{"compound": "baddeleyite-type hafnium(IV) oxide", "system": "Cu at an interstitial site paired with Si at the Hf position (Cu_i–Si_Hf), charge 0, spin 1/2, about C1 symmetry, nucleus: Si with 3 O at 1.64 to 1.67 Å, 1 Cu at 2.16 Å and 1 Hf at 2.85 Å, part of the defect, 2.16 Å from the atom with the most spin", "method": "DD-PBE0 on HSE06 geometries", "Voronoi spin population of the atom [electrons]": 0.289}
{"compound": "4H-carborundum", "system": "vacant C site paired with Sc at the Si position (VC–ScSi), 4H polytype, charge -2, spin 1/2, on the hexagonal site of C and the quasi-cubic site of Si, about Cs symmetry, nucleus: Si with 4 C at 1.85 to 1.89 Å, 5.25 Å from the atom with the most spin, mean of 2 alike", "method": "PBEsol on HSE06 geometries", "Voronoi spin population of the atom [electrons]": 0.007}